Simulation summary

beta-InSe (space group P63/mmc)
functional: PBE+D3(BJ)
incompressibility: 28 GPa
experiment: InSe (phase not stated): bulk modulus = 24 GPa